According to r²SCAN+rVV10, atomic O adsorbed on α-cristobalite SiO2(101) with 4.9 NH2 per nm² (adsorbate loading of 0.61 per nm²) (remark: not checked against measurements; the surface is metastable, as it has a lower form; at best metastable, as a reacted form is lower in r2SCAN+rVV10) has an energy of adsorption, negative when adsorption is favorable of -2.05 eV and an adsorption energy referenced to half a gas-phase O2 molecule of 0.79 eV.